Crystal, Case, Functional, Remark, Result
InGaZnO4 in a low-density amorphous state at 4.75 g/cm³, "O atom (bonded to 2 In and 2 Zn; 3.27 Å from the defect) at an O vacancy holding one H (charge +1; as H on metal; the missing O was bonded to 3 In; nearest metals In at 2.0 Å, In at 2.2 Å, In at 2.3 Å, Ga at 3.2 Å and Zn at 3.6 Å)", r2SCAN meta-GGA, such values missed their lab check; a learned potential made the glass, quadrupole coupling C_Q of ¹⁷O -3.04 MHz; field-gradient asymmetry η 0.55
α-cristobalite SiO2(101) with 4.9 single silanols per nm², "reaction O-Si(OEt)3* + H2O → O-Si(OH)(OEt)2* + EtOH (co-reactant's ligand exchange; following O-H* + Si(OEt)4 → O-Si(OEt)3* + EtOH; the grafted Si is bonded to one O of the surface), 1.63 nm² cell", ωB97M-V//r2SCAN+rVV10 with a CCSD(T) cluster correction, r2SCAN+rVV10 missed its lab check on barriers; a higher saddle may lie on the way; the saddle covers only part of the step, activation barrier (from the adsorbed state) 1.49 eV; transition-state energy (relative to the separated reactants) 0.82 eV; reverse barrier (from the adsorbed products) 0.86 eV